Calculated properties

| Formula | Space group | System | Theory | Remark | Overall reaction energy per atom removed [eV] |
|---|---|---|---|---|---|
| rutile SnO<sub>2</sub>(110) fluorinated to a coverage of 9.3 F atoms/nm² | - | reaction Sn* + 4 F* + 2 HCl(g) → Sn vacancy + SnF2Cl2(g) + 2 HF(g) at a top Sn atom (originally bonded to 5 O and 1 F), lateral cell area of 1.29 nm² | HSE06-D3(BJ)//r2SCAN+rVV10 | r2SCAN+rVV10 missed its lab check on which materials etch; sensitive to the slab's thickness | 4.77 |
| HfO<sub>2</sub>(-111) (monoclinic, fluorinated surface, 18.3 F/nm²) | - | reaction Hf* + 4 F* + Hacac(g) → Hf vacancy + HfF3(acac)(g) + HF(g) at a top Hf atom (originally bonded to already come out onto the surface, 6.3 Å from its site, and has 6 F), on a reconstructed surface, cell area 1.31 nm² | r2SCAN+rVV10 | this method missed its lab check on which materials etch; the surface has many rebuilt forms, and lower ones may exist; the surface is metastable, as it has a lower form | 2.55 |
| surface-fluorinated α-Al<sub>2</sub>O<sub>3</sub>(0001), 15.3 F nm⁻² | - | reaction Al* + 3 F* + en(g) → Al vacancy + AlF3(en)(g) (en = ethylenediamine) at a top Al atom (originally bonded to 3 O and 3 F), lateral cell area of 1.37 nm² | ωB97M-V//r2SCAN+rVV10 | not checked against measurements | 2.57 |
| (10-14) surface of CoCl<sub>2</sub> | - | reaction Co* + 2 Cl* + CH4(g) → Co vacancy + CoCl(CH3)(g) + HCl(g) at a top Co atom (originally bonded to 5 Cl), lateral cell area of 1.49 nm² | rev-vdW-DF2//r2SCAN+rVV10 | r2SCAN+rVV10 missed its lab check on which materials etch | 4.01 |
| clean β-Ga<sub>2</sub>O<sub>3</sub>(010) | - | reaction Ga* + 3 CH3OH(g) → Ga vacancy holding 3 H + Ga(OCH3)3(g) at a top Ga atom (originally bonded to 3 O), lateral cell area of 1.37 nm² | r2SCAN+rVV10 | this method missed its lab check on which materials etch; the surface is metastable, as it has a lower form | -1.96 |
| alpha-AlF<sub>3</sub> (01-12) slab with one surplus AlF<sub>3</sub> formula unit on the surface | - | reaction Al* + 3 F* + 3 Hacac(g) → Al(acac)3(g) + 3 HF(g) at the added Al atom (originally bonded to 5 F), lateral cell area of 1.92 nm² | RPBE//r2SCAN+rVV10 | r2SCAN+rVV10 missed its lab check on which materials etch | 1.61 |
| (100) surface of HfF<sub>4</sub> | - | reaction Hf* + 4 F* + 2 CO(g) → Hf vacancy + HfF4(CO)2(g) at a top Hf atom (originally bonded to 6 F), lateral cell area of 1.52 nm² | RPBE//r2SCAN+rVV10 | not checked against measurements | 0.65 |
| (01-12) surface of InF<sub>3</sub> | - | reaction In* + 3 F* + 3 HCOOH(g) → In vacancy + In(HCOO)3(g) + 3 HF(g) at a top In atom (originally bonded to 6 F), lateral cell area of 1.17 nm² | r2SCAN+rVV10 | this method missed its lab check on which materials etch | 3.55 |
| bulk NiCl2 | R-3m | etch reaction NiCl2(s) + 2 N2H4(g) → NiCl2(N2H4)2(g) | HSE06-D3(BJ)//r2SCAN+rVV10 | only r2SCAN+rVV10 has a lab check's verdict; another spin state is close in energy | 0.08 |
| bulk solid phase of HfO<sub>2</sub> | P21/c | etch reaction HfO2(s) + 4 Htfac(g) → Hf(tfac)4(g) + 2 H2O(g) (tfac = trifluoroacetylacetonate) | ωB97M-V//r2SCAN+rVV10 | only r2SCAN+rVV10 has a lab check's verdict | -0.52 |
| (100) surface of HfF<sub>4</sub> | - | reaction Hf* + 4 F* + CH3SH(g) → Hf vacancy + HfF3(SCH3)(g) + HF(g) at a top Hf atom (originally bonded to 6 F), lateral cell area of 1.52 nm² | HSE06-D3(BJ)//r2SCAN+rVV10 | r2SCAN+rVV10 missed its lab check on which materials etch | 4.09 |
| (100) crystal plane of beta-phase ZrF<sub>4</sub>, as a surface | - | reaction Zr* + 4 F* + CH4(g) → Zr vacancy + ZrF3(CH3)(g) + HF(g) at a top Zr atom (originally bonded to 6 F), lateral cell area of 1.54 nm² | ωB97M-V//r2SCAN+rVV10 | r2SCAN+rVV10 missed its lab check on which materials etch | 5.82 |
| fluorinated w-ZnO(10-10) (11.9 F/nm²) | - | reaction Zn* + 2 F* + 2 SiCl4(g) → Zn vacancy + ZnCl2(g) + 2 SiFCl3(g) at a top Zn atom (originally bonded to 4 F and 1 O), lateral cell area of 1.34 nm² | rev-vdW-DF2//r2SCAN+rVV10 | r2SCAN+rVV10 missed its lab check on which materials etch; the surface is metastable, as it has a lower form | 0.04 |
| ZnF<sub>2</sub>(110) with one added ZnF<sub>2</sub> unit | - | reaction Zn* + 2 F* + SiCl4(g) → ZnFCl(g) + SiFCl3(g) at the added Zn atom (originally bonded to 5 F), lateral cell area of 1.65 nm² | HSE06-D3(BJ)//r2SCAN+rVV10 | r2SCAN+rVV10 missed its lab check on which materials etch | 0.99 |
| bulk solid phase of LaF<sub>3</sub> | P-3c1 | etch reaction LaF3(s) + 3 Hhfac(g) → La(hfac)3(g) + 3 HF(g) | HSE06-D3(BJ)//r2SCAN+rVV10 | only r2SCAN+rVV10 has a lab check's verdict | 3.08 |
| Y<sub>2</sub>O<sub>3</sub>(111) (bixbyite, Ia-3, fluorinated surface, 3.1 F/nm²) | - | reaction Y* + 3 F* + 3 HCl(g) → Y vacancy + YCl3(g) + 3 HF(g) at a top Y atom (originally bonded to 3 O and 3 F), lateral cell area of 1.94 nm² | HSE06-D3(BJ)//r2SCAN+rVV10 | r2SCAN+rVV10 missed its lab check on which materials etch | 8.49 |
| (010) surface of YF<sub>3</sub> | - | reaction Y* + 3 F* + 2 SiH4(g) → Y vacancy + YH2F(g) + 2 SiH3F(g) at a top Y atom (originally bonded to 8 F), lateral cell area of 1.66 nm² | RPBE//r2SCAN+rVV10 | r2SCAN+rVV10 missed its lab check on which materials etch | 6.22 |
| (110) surface of MgF<sub>2</sub> | - | reaction Mg* + 2 F* + 2 Sn(acac)2(g) → Mg vacancy + Mg(acac)2(g) + 2 SnF(acac)(g) at a top Mg atom (originally bonded to 5 F), lateral cell area of 1.58 nm² | r2SCAN+rVV10 | this method missed its lab check on which materials etch | 4.16 |
| bare MgO(100) surface | - | reaction Mg* + 2 Hacac(g) → Mg vacancy holding 2 H + Mg(acac)2(g) at a top Mg atom (originally bonded to 5 O), lateral cell area of 1.41 nm² | r2SCAN+rVV10 | this method missed its lab check on which materials etch | -0.11 |
| bulk solid phase of In<sub>2</sub>O<sub>3</sub> | Ia-3 | etch reaction 1/2 In2O3(s) + 3 HCl(g) + 2 NMe3(g) → InCl3(NMe3)2(g) + 1.5 H2O(g) | HSE06-D3(BJ)//r2SCAN+rVV10 | only r2SCAN+rVV10 has a lab check's verdict | -2.85 |
| fluorinated monoclinic ZrO2(-111), with 18.0 F per nm² | - | reaction Zr* + 4 F* + SiCl4(g) → Zr vacancy + ZrF3Cl(g) + SiFCl3(g) at a top Zr atom (originally bonded to already come out onto the surface, 6.4 Å from its site, and has 6 F), in a rebuilt form of the surface, 1.33 nm² cell | rev-vdW-DF2//r2SCAN+rVV10 | r2SCAN+rVV10 missed its lab check on which materials etch; the surface has many rebuilt forms, and lower ones may exist; the surface is metastable, as it has a lower form | 1.76 |